{"compound": "bare (110) face of molybdenum", "system": "reaction Mo(C6H6)2 → C12H11Mo* + H* (by C-H scission) at a full inhibitor layer of aniline (bound by aniline → C6H6N* + ½ H2; 2.6 per nm²), less one molecule per cell,, at a gas pressure of 10 Pa, in a 1.54 nm² simulation cell", "method": "transition-state theory on optB88-vdW//r2SCAN+rVV10", "remark": "not checked against measurements; with estimated vibrations", "Arrhenius activation energy for reaction from the adsorbed state (250 °C) [eV]": 0.26, "log10 of the first-order rate constant for reaction of the adsorbed species, in s⁻¹, at 250 °C": 10.5, "log10 k_r (reverse reaction, k_r in s⁻¹) at 250 °C": 3.8}
{"compound": "amorphous Si3N4 with 4.3 NH2 and 4.3 NH per nm²", "system": "reaction N-H* + SiH3(NSi2H6) → N-SiH2(NSi2H6)* + H2, 1.16 nm² cell, gas at 10 Pa", "method": "transition-state theory on ωB97M-V//r2SCAN+rVV10", "remark": "r2SCAN+rVV10 missed its lab check on sticking probabilities; a lower path may exist; an unconfirmed saddle; its edge-sharing tetrahedra may be unusually reactive; one patch of a glass that a learned potential made; the slab has a lower form; with estimated vibrations", "Arrhenius activation energy for reaction from the adsorbed state (250 °C) [eV]": 1.16, "log10 of the first-order rate constant for reaction of the adsorbed species, in s⁻¹, at 250 °C": 0.9, "log10 k_r (reverse reaction, k_r in s⁻¹) at 250 °C": -4.8, "log10 of the reactive sticking coefficient at 250 °C": -10.1}
{"compound": "bare (0001) face of ruthenium", "system": "reaction Hf(NMe2)4 → C8H23HfN4* + H* (by C-H scission; Hf(NMe2)4 = tetrakis(dimethylamido)hafnium) at a full inhibitor layer of ethanol (bound by EtOH → C2H5O* + ½ H2; 5.7 per nm²), at a gas pressure of 10 Pa, in a 1.57 nm² simulation cell", "method": "transition-state theory on optB88-vdW//r2SCAN+rVV10", "remark": "not checked against measurements; the inhibitors move aside, over an unknown barrier; with estimated vibrations", "Arrhenius activation energy for reaction from the adsorbed state (250 °C) [eV]": 1.59, "log10 of the first-order rate constant for reaction of the adsorbed species, in s⁻¹, at 250 °C": -6.7, "log10 k_r (reverse reaction, k_r in s⁻¹) at 250 °C": 8.9, "log10 of the reactive sticking coefficient at 250 °C": -19.0}
{"compound": "amorphous WO3 with 4.1 OH per nm² (a model of tungsten's native oxide)", "system": "reaction O-H* + MoCl5 → O-MoCl4* + HCl at a full inhibitor layer of (dimethylamino)trimethylsilane (bound by SiMe3(NMe2) + H* → SiC3H9* + C2H7N; 2.7 per nm²), less one molecule per cell,, 1.46 nm² cell, gas at 10 Pa", "method": "transition-state theory on optB88-vdW//r2SCAN+rVV10", "remark": "not checked against measurements; from a constrained structure, not a true saddle; may be too low, as electrons probably enter the slab's coarsely sampled conduction band; one patch of a glass that a learned potential made; with estimated vibrations", "Arrhenius activation energy for reaction from the adsorbed state (400 °C) [eV]": 1.51, "log10 of the first-order rate constant for reaction of the adsorbed species, in s⁻¹, at 400 °C": 1.9, "log10 of the reactive sticking coefficient at 400 °C": -8.7}